Computed values

transition-state theory on r2SCAN+rVV10 run on amorphous Si₃N₄, surface groups: 4.3 NH₂/nm² + 4.3 NH/nm², tetrakis(dimethylamido)hafnium adsorbed on a full inhibitor layer of acetic acid (bound by AcOH + NH2* → C2H3O2* + NH3; 4.3 per nm²), less one molecule per cell,, 1.16 nm² cell (remark: not checked against measurements; one patch of a glass that a learned potential made; the slab has a lower form; with estimated vibrations) finished: Arrhenius parameter E_a of molecular desorption at 250 °C = 1.11 eV, log10 of the frequency factor for molecular desorption in s⁻¹ at 250 °C = 21.8, log10(k_des/s⁻¹) for molecular desorption at 150 °C = 8.6, log10(k_des/s⁻¹) for molecular desorption at 250 °C = 11.1, log10(k_des/s⁻¹) for molecular desorption at 350 °C = 12.9
transition-state theory on r2SCAN+rVV10 run on amorphous HfO₂ with 6.7×10¹⁴ OH/cm², (cyclopentadienyl)tris(dimethylamido)hafnium adsorbed on a full inhibitor layer of pivalic acid (bound by tBuCOOH + OH* → C5H9O2* + H2O; 3.3 per nm²), less one molecule per cell,, 1.19 nm² cell (remark: not checked against measurements; one patch of a glass that a learned potential made; with estimated vibrations) finished: Arrhenius parameter E_a of molecular desorption at 250 °C = 0.97 eV, log10 of the frequency factor for molecular desorption in s⁻¹ at 250 °C = 19.1, log10(k_des/s⁻¹) for molecular desorption at 150 °C = 7.6, log10(k_des/s⁻¹) for molecular desorption at 250 °C = 9.8, log10(k_des/s⁻¹) for molecular desorption at 350 °C = 11.3
transition-state theory on r2SCAN+rVV10 run on methylated a-SiO₂ representing SiOCH, with surface densities of 2.8 nm⁻² for Si-CH₃ and 1.4 nm⁻² for OH, butyltrihydroxysilane adsorbed, 1.45 nm² cell (remark: not checked against measurements; one patch of a glass that a learned potential made; the slab may have a lower form) finished: Arrhenius parameter E_a of molecular desorption at 250 °C = 1.01 eV, log10 of the frequency factor for molecular desorption in s⁻¹ at 250 °C = 19.8, log10(k_des/s⁻¹) for molecular desorption at 150 °C = 7.8, log10(k_des/s⁻¹) for molecular desorption at 250 °C = 10.1, log10(k_des/s⁻¹) for molecular desorption at 350 °C = 11.6, log10(k_des/s⁻¹) for molecular desorption at 450 °C = 12.7
transition-state theory on rev-vdW-DF2//r2SCAN+rVV10 run on clean (0001) facet of Ru, (2,4-dimethylpentadienyl)(ethylcyclopentadienyl)ruthenium adsorbed on a full inhibitor layer of pyridine (bound by pyridine → pyridine*; 2.5 per nm²), less one molecule per cell,, 1.57 nm² cell (remark: not checked against measurements; with estimated vibrations) finished: Arrhenius parameter E_a of molecular desorption at 250 °C = 1.14 eV, log10(k_des/s⁻¹) for molecular desorption at 150 °C = 4.4, log10(k_des/s⁻¹) for molecular desorption at 250 °C = 7.0, log10(k_des/s⁻¹) for molecular desorption at 350 °C = 8.8
transition-state theory on r2SCAN+rVV10 run on amorphous Al2O3 with 7.2 OH per nm², butylamine adsorbed, 1.11 nm² cell (remark: not checked against measurements; one patch of a glass that a learned potential made; the slab has a lower form) finished: Arrhenius parameter E_a of molecular desorption at 250 °C = 1.53 eV, log10 of the frequency factor for molecular desorption in s⁻¹ at 250 °C = 18.3, log10(k_des/s⁻¹) for molecular desorption at 150 °C = 0.0, log10(k_des/s⁻¹) for molecular desorption at 250 °C = 3.5, log10(k_des/s⁻¹) for molecular desorption at 350 °C = 5.9, log10(k_des/s⁻¹) for molecular desorption at 450 °C = 7.6
transition-state theory on optB88-vdW//r2SCAN+rVV10 run on clean (110) facet of Mo, RuO4 adsorbed, 1.12 nm² cell (remark: not checked against measurements) finished: Arrhenius parameter E_a of molecular desorption at 250 °C = 8.12 eV, log10(k_des/s⁻¹) for molecular desorption at 150 °C = -79.2, log10(k_des/s⁻¹) for molecular desorption at 250 °C = -60.7, log10(k_des/s⁻¹) for molecular desorption at 350 °C = -48.2, log10(k_des/s⁻¹) for molecular desorption at 450 °C = -39.1
transition-state theory on optB88-vdW//r2SCAN+rVV10 run on bare Pt(111), tricarbonyl(trimethylenemethane)ruthenium adsorbed on a full inhibitor layer of trimethoxy(propyl)silane (bound by Si(nPr)(OMe)3 → SiC6H15O3* + ½ H2; 1.8 per nm²), less one molecule per cell,, 1.67 nm² cell (remark: not checked against measurements; with estimated vibrations) finished: Arrhenius parameter E_a of molecular desorption at 250 °C = 3.29 eV, log10(k_des/s⁻¹) for molecular desorption at 150 °C = -20.3, log10(k_des/s⁻¹) for molecular desorption at 250 °C = -12.8, log10(k_des/s⁻¹) for molecular desorption at 350 °C = -7.7
transition-state theory on r2SCAN+rVV10 run on clean (110) facet of W, (cyclopentadienyl)trimethoxohafnium adsorbed on a full inhibitor layer of (dimethylamino)trimethylsilane (bound by SiMe3(NMe2) → SiC5H14N* + ½ H2; 2.0 per nm²), less one molecule per cell,, 1.48 nm² cell (remark: not checked against measurements; with estimated vibrations) finished: Arrhenius parameter E_a of molecular desorption at 250 °C = 3.38 eV, log10 of the frequency factor for molecular desorption in s⁻¹ at 250 °C = 24.4, log10(k_des/s⁻¹) for molecular desorption at 150 °C = -15.9, log10(k_des/s⁻¹) for molecular desorption at 250 °C = -8.2, log10(k_des/s⁻¹) for molecular desorption at 350 °C = -3.0
transition-state theory on r2SCAN+rVV10 run on amorphous TiO₂ with 4.1×10¹⁴ OH/cm², butanethiol adsorbed, 1.46 nm² cell (remark: not checked against measurements; one patch of a glass that a learned potential made) finished: Arrhenius parameter E_a of molecular desorption at 250 °C = 1.00 eV, log10 of the frequency factor for molecular desorption in s⁻¹ at 250 °C = 17.6, log10(k_des/s⁻¹) for molecular desorption at 150 °C = 5.7, log10(k_des/s⁻¹) for molecular desorption at 250 °C = 8.0, log10(k_des/s⁻¹) for molecular desorption at 350 °C = 9.5, log10(k_des/s⁻¹) for molecular desorption at 450 °C = 10.6
transition-state theory on optB88-vdW//r2SCAN+rVV10 run on Si(100)-(2×1), with one H on each dimer atom, MoCl5 adsorbed, 1.18 nm² cell (remark: not checked against measurements) finished: Arrhenius parameter E_a of molecular desorption at 250 °C = 0.79 eV, log10(k_des/s⁻¹) for molecular desorption at 150 °C = 7.1, log10(k_des/s⁻¹) for molecular desorption at 250 °C = 8.9, log10(k_des/s⁻¹) for molecular desorption at 350 °C = 10.1, log10(k_des/s⁻¹) for molecular desorption at 450 °C = 11.0
transition-state theory on rev-vdW-DF2//r2SCAN+rVV10 run on bare TiN(100), tetrakis(dimethylamido)hafnium adsorbed on a full inhibitor layer of acetic acid (bound by AcOH → C2H3O2* + ½ H2; 5.6 per nm²), less one molecule per cell,, 1.78 nm² cell (remark: not checked against measurements; its electronic state is in doubt; with estimated vibrations) finished: Arrhenius parameter E_a of molecular desorption at 250 °C = 0.86 eV, log10(k_des/s⁻¹) for molecular desorption at 150 °C = 8.9, log10(k_des/s⁻¹) for molecular desorption at 250 °C = 10.9, log10(k_des/s⁻¹) for molecular desorption at 350 °C = 12.2
transition-state theory on optB88-vdW//r2SCAN+rVV10 run on Ge(100)-p(2×2) (bare surface, buckled dimers), GeCl4 adsorbed, 1.28 nm² cell (remark: not checked against measurements) finished: Arrhenius parameter E_a of molecular desorption at 250 °C = 0.45 eV, log10(k_des/s⁻¹) for molecular desorption at 150 °C = 10.3, log10(k_des/s⁻¹) for molecular desorption at 250 °C = 11.4, log10(k_des/s⁻¹) for molecular desorption at 350 °C = 12.1, log10(k_des/s⁻¹) for molecular desorption at 450 °C = 12.5